Calculated properties

[PBEsol] calcium fluoride (CaF2) (#225), Ca-site Ti adjacent to the Ca vacancy (Ti_Ca–V_Ca), in the lowest-energy configuration along its migration path (remark: a rival form or path lies close; not checked against measurements): lowest eigenvalue of the elastic dipole tensor in charge state 0 (positive for lattice expansion) = 1.8 eV, P2 (q = 0), elastic dipole tensor eigenvalue with P1 ≤ P2 ≤ P3 (positive for expansion) = 3.3 eV, highest principal component of the elastic dipole tensor, P_max (charge state 0, positive for expansion of the host) = 6.9 eV
[r2SCAN+rVV10] adsorbate-free Ru(0001), band of the N-C stretch of CH3 bonded to N (one mode per cell) at the reacting site after the step NMe2* → NMe* + CH3* (earlier: NMe2 is adsorbed alone), cell covering 1.0 square nanometres (remark: the product may have lower forms): mean length of the bonds involved in the stretch = 1.456 Å, axial component of the bond's Cartesian interatomic force constant = 18.6 eV/Å²
[optB88-vdW//rev-vdW-DF2] Al(CH3)3F adsorbed on RuAl(110) exposing both Al and Ru atoms (remark: the same calculation in rev-vdW-DF2 missed its lab check; a bond is so stretched that an adsorbate may be little more than its pieces; some starts fell apart, so it may be short-lived): formation energy w.r.t. Al(s) + CH4(g) + HF(g) + H2(g) = -0.81 eV
[r2SCAN+rVV10//rev-vdW-DF2] *CH2C(O)CHCHCHC + *O → *CH2C(O)CCHCHC + *OH on Pt(111) (remark: not checked against measurements): reaction energy with each species adsorbed separately = 0.25 eV
[r2SCAN] amorphous Ga-Zn oxide (Ga:Zn = 2:1), O atom (bonded to 3 Ga; 2.37 Å from the defect) at interstitial H (charge -1; as a hydroxyl; nearest metals Zn at 2.2 Å, Zn at 2.5 Å, Ga at 2.5 Å, Ga at 2.7 Å and Ga at 2.7 Å) (remark: not checked against measurements; a learned potential made the glass; the structure isn't a minimum in HSE06; metals trap two of the electrons; includes a lasting rearrangement of the glass; without the cell's charged background, about 0.2 eV higher per unit of positive charge; with the core hole its sign may differ): O 1s binding energy shift without final-state effects, relative to the O average in the defect-free film = -0.04 eV, initial-state chemical shift of the O 1s XPS binding energy from the same atom's defect-free value = -0.14 eV
[rev-vdW-DF2] H-terminated Si0.5Ge0.5(100)-(2×1) (one H per dimer atom), band of the antisymmetric N-C stretch of CH3 bonded to N (3 modes per cell) at the reacting site after the step Si-H* + Hf(NMe2)4 → Si-Hf(NMe2)3* + HNMe2, cell covering 1.2 square nanometres (remark: not checked against measurements; one random arrangement of the alloy; the product may have lower forms): surface-normal component of the infrared intensity per cell = 16 km/mol
[r2SCAN on PBEsol geometries] tungsten (W) (#229), In substituting for W at a ⟨100⟩ edge dislocation, ⟨100⟩(011) slip system, dislocation line along ⟨011⟩, one defect every 8.9 Å along the dislocation (remark: this method missed its lab check): defect–dislocation binding energy, positive for attraction = 1.70 eV
[PBEsol] Ca-Si co-doped h-BN-like Al0.67Sc0.33N (8.33% Ca, 8.33% Si of cation sites), constrained to be planar, relaxed lattice parameters and positions (zero stress), one Al24Sc16Si4Ca4N48 SQS, no configurational averaging (remark: not checked against measurements): unit-cell edge length a = 3.505 Å, c-axis lattice constant = 4.284 Å